Calculated properties

r²SCAN run on amorphous InGaZnO4, O atom (bonded to 1 In, 1 Ga and 1 Zn; 3.23 Å from the defect) at an O vacancy holding one H (charge -1; as H on metal; the missing O was bonded to 2 In and 2 Zn; nearest metals In at 2.0 Å, Zn at 2.0 Å, In at 2.5 Å, Zn at 2.8 Å and Ga at 3.6 Å) (remark: such values missed their lab check; a learned potential made the glass; it may ionize in a larger cell; metals trap two of the electrons, and in HSE06 such forms are almost never as stable as charge +1) finished: NQCC C_Q for ¹⁷O = 5.20 MHz, EFG asymmetry parameter η = 0.28